First-principles data

Formula & Symmetry & System & Method & Ionisation energy [eV] \\
\hline
Cs2PSe5 & P-1 & (100) surface, ending in Se over Cs, from the bulk band edges & r2SCAN+rVV10 & 4.93 \\
Ta$_{2}$La$_{3}$N$_{5}$Se$_{2}$ & I4/mmm, #139 & (110) facet, terminated by half a plane of N over La$_{3}$Ta$_{2}$NSe$_{2}$, from the bulk band edges & r2SCAN meta-GGA & 4.92 \\
Zn$_{4}$P$_{6}$N$_{12}$Se & I$\bar{4}$3m, #217 & (100) facet, terminated by 4 N over 2 Zn, from the bulk band edges & HSE06 hybrid DFT & 7.63 \\
CrH16C8O2Br2 & P-1 & (011) surface, ending in H over 2 H, C, HC (out of H2C), HC, half a plane of H, C, H, O, H (out of H2C) and Br, from the bulk band edges & HSE06 hybrid DFT & 3.50 \\
Sn$_{2}$ZnMgAs$_{4}$ & I$\bar{4}$, #82 & (110) facet, terminated by ZnSnAs$_{2}$ over As, from the bulk band edges & HSE06 hybrid DFT & 5.47 \\
AgF & P6$_{3}$/mmc, #194 & (10$\bar{1}$1) facet, terminated by half a plane of F over Ag, from the bulk band edges & r2SCAN meta-GGA & 6.32 \\
KBrO$_{4}$ & Pnma, #62 & (100) facet, terminated by O (out of 3 O) over Br, 2 O (out of 3 O), K, O, O, K and 3 O, from the bulk band edges & r2SCAN meta-GGA & 8.95 \\
bixbyite Gd$_{2}$O$_{3}$ & - & (110) facet, terminated by GdO$_{2}$ over O, from the bulk band edges & r2SCAN meta-GGA & 4.92 \\